Calculated properties

| Compound | Symmetry | System | Method | Result |
|---|---|---|---|---|
| Sc4P2Se3 | C2/m | - | hybrid DFT (HSE06) | atomic volume 22.7 Å³ per atom |
| La5Ag4Sn | P4/mmm | strained +1.12% in shear between [110] and [001] | hybrid DFT (HSE06) | density of states within about 0.2 eV of the Fermi energy 0.753 states/eV per atom |
| MnRh5Cu2 | I4/mmm | - | PBEsol+DMFT | maximum long-time d-shell magnetic moment in the paramagnetic phase 2.814 μB; maximum instantaneous local moment of a d shell 3.232 μB |
| SrMg2P2 | I4/mmm | same cell size and shape as BaMg2P2 | LMBJ | me* 0.34 m_e |